Simulation summary

Task: estimate the r2SCAN+rVV10 result for an O atom (in C5MoO5; bonded to C, and to Si of the surface; O-C 1.35 Å, O-surface Si 1.66 Å) of reacted Mo(CO)6 (split into C5MoO5 (on N and Si) and CO (on N and Si)) on clean (0001) surface of β-Si3N4 (at a coverage of 0.67/nm²) (remark: the surface is metastable, as it has a lower form; other products may be lower).
Answer: height relative to the topmost heavy atom of the surface before adsorption 1.0 Å

Task: estimate the r2SCAN+rVV10 result for an N atom (in C11H24N3Zr; bonded to 2 C and Zr; N-C 1.44 to 1.45 Å, N-Zr 2.02 Å) of reacted ZrCp(NMe2)3 (turned into C11H24N3Zr (with H from the slab, on O)) on TiO2(001) (anatase, hydroxylated, terminal OH at 4.7 nm⁻²) (at a coverage of 0.78/nm²) (remark: the real surface's full reconstruction is left out; other products may be lower).
Answer: height relative to the topmost heavy atom of the surface before adsorption 2.5 Å

Task: estimate the r2SCAN+rVV10 result for a Br atom (bonded to Ti, and to Ti of the surface; Br-Ti 2.52 Å, Br-surface Ti 2.58 Å; one of 2 alike) of intact adsorbed TiBr4 on clean (001)-oriented C54 TiSi2 surface (at a coverage of 0.64/nm²) (remark: the thin slab distorts; the surface is metastable, as it has a lower form; partly dissociated, with a bond stretched by over 18%).
Answer: height relative to the topmost heavy atom of the surface before adsorption 2.6 Å

Task: estimate the r2SCAN+rVV10 result for a Cl atom (bonded to Ta; Cl-Ta 2.26 Å) of intact adsorbed TaCl5 on Ge(100)-p(2×2) (clean, buckled dimers) (at a coverage of 0.78/nm²).
Answer: height relative to the topmost heavy atom of the surface before adsorption 2.6 Å

Q: What does r2SCAN+rVV10 give for a C atom (bonded to 3 C) of intact adsorbed Pt(MeCp)Me3 on Ru(0001), with a quarter layer of O in hcp hollows (2×2) (coverage 0.99 per nm²) (remark: partly dissociated, with a bond stretched by over 18%)?
A: The height relative to the topmost heavy atom of the surface before adsorption is 2.1 Å.

Q: What does r2SCAN+rVV10 give for a Cl atom (bonded to Nb; Cl-Nb 2.32 Å; one of 2 alike) of intact adsorbed NbCl5 on hydroxylated monoclinic HfO2(-111), with 2.3 terminal OH and 2.3 bridging OH per nm² (coverage 0.76 per nm²) (remark: a bond of the surface opens)?
A: The height relative to the topmost heavy atom of the surface before adsorption is 1.7 Å.